Simulation summary

Ta4TiBa3O15 (space group Pc)
functional: r2SCAN shifted to the HSE06 gap
long-wavelength limit of the optical refractive index n∞: 2.12
electronic part of the relative permittivity (εel): 4.47
589 nm refractive index: 2.17
long-wavelength refractive-index anisotropy: 0.036
optical anisotropy Δn (589 nm): 0.042
Abbe number (νd): 27